Computed values

Task: estimate the r2SCAN result for the W-Ni-Pt compound W2Ni5Pt in P-4m2 (well-separated dopants).
Answer: shortest Pt–Pt distance 4.606 Å